First-principles data

## Cd2SbAsBr2 (space group Pm)
HSE06+D3(BJ) results
remark: doubtful: it includes the strain energy of another functional's geometry
energy of mixing from CdSbBr and CdAsBr in the P21/m structure: -3.262 meV/atom